Calculated properties

BeCdSn2P4 (I-4, tetragonal) was studied in HSE06@PBE, where its calculated energy gap equals 1.4 eV.

Within r2SCAN, Ba3Pb7Ge2 (C2/m, monoclinic) is found to have a mass per unit volume of 8.541 g/cm³, a mean nearest-neighbour (NN) spacing of 3.203 Å, a lattice constant a of 12.81 Å, a b lattice parameter of 7.142 Å, a c lattice constant of 9.574 Å and a lattice angle β of the conventional cell of 117.0 deg.

The (11-20) surface of AlGaN2 (P3m1, trigonal) (7.9 Å film) was studied in PBE, where its E_vac − E_VBM equals 5.7 eV.

Calcium incorporated on the sodium sublattice in elpasolite Cs2NaLaCl6 (1 in 4) was studied in PBEsol (remark: doubtful: the moment doesn't fit the electron count, so bands are partly filled on this k-mesh), where its M_tot per cell equals 0.565 μ_B and its largest single-site spin moment (m_max) equals 0.080 μ_B.